DFT results

Q: What does HSE06-D3(BJ)//r2SCAN+rVV10 give for the reaction WF6 → WF5* + F* (dissociative adsorption) on (0001)-oriented SiO2 in the α-quartz phase with an uncovered, siloxane-bridged surface (1.44 nm² cell) (remark: one edge is a state of the slab's back)?
A: The calculated thin-slab band gap including surface states before the reaction is 7.71 eV, the position of the slab's highest filled level on the vacuum scale prior to the reaction step is -9.71 eV, the lowest unoccupied eigenvalue of the slab prior to the step (E_vac = 0) is -2.00 eV and the calculated thin-slab band gap including surface states at the transition state is 4.42 eV.